Calculated properties

PET-OMat-S (machine-learned potential) predicts that Hf4Ta2Nb2Si3Ge in C2 has a compression modulus of 157 GPa.
r2SCAN meta-GGA predicts that Ga1 In3 Sb4 in I-42m, tetragonal has a compression modulus of 46 GPa.